Calculated properties

r2SCAN ΔSCF on HSE06 geometries run on amorphous HfO2/amorphous SiO2 heterostructure, O atom (bonded to 3 Hf at 2.04 to 2.09 Å; 2.2 Å from the defect's centre; 5.2 Å into the amorphous HfO2 from the interface) at an O vacancy (charge +1; spin moment 1 μB; 5.5 Å into the amorphous HfO2 from the interface) in a stack (remark: atoms' shifts narrowly missed their lab check; one small model of the interface; the mean of any spin-split line) finished: oxygen 1s binding energy minus its average over the interior of the amorphous HfO2 lacking the defect = 0.21 eV
scalar-relativistic r2SCAN run on F + I system (two neutral atoms in free space), lowest-energy state found, separate α and β spatial orbitals finished: N_α − N_β at R = 1.1 Å = 0.00, N_α − N_β at R = 1.2 Å = 0.00, N_α − N_β at R = 1.3 Å = 0.00, N_α − N_β at R = 1.4 Å = 0.00, N_α − N_β at R = 1.5 Å = 0.00, N_α − N_β at R = 1.6 Å = 0.00
CCSD(T) with measured sublimation enthalpies run on reaction RuOF4(g) + (CH3)2NNH2(g) → Ru(s) + CF2O(g) + HCN(g) + 5/2 H2(g) + 1/2 N2(g) + 2 HF(g) finished: ΔH_298K for the reaction = -4.04 eV
r2SCAN+rVV10 run on a free-standing (010) film of 5 cation layers cut from polar orthorhombic (Pca21) ZrO2, polar axis c, bare (remark: not checked against measurements; it may have no barrier to the lower form; only metastable) finished: layer-averaged bond length for cation layer 1 (layer 1 at the face with the higher vacuum level) = 2.087 Å, layer-averaged bond length for cation layer 2 (layer 1 at the face with the higher vacuum level) = 2.121 Å, layer-averaged bond length for cation layer 3 (layer 1 at the face with the higher vacuum level) = 2.130 Å, layer-averaged bond length for cation layer 4 (layer 1 at the face with the higher vacuum level) = 2.138 Å, layer-averaged bond length for cation layer 5 (layer 1 at the face with the higher vacuum level) = 2.072 Å